Computed values

When the (2 2 1) facet of AuCu3-type LuPd$_3$ is calculated with r²SCAN, the surface energy is 1.73 J/m2.